B2 Co9 Ge4 in #121 | r2SCAN+DMFT at 600 K with a fixed double counting (remark: with mostly assumed scattering) | paramagnetic DMFT electronic thermal conductivity at 600 K: 16.3 W m⁻¹ K⁻¹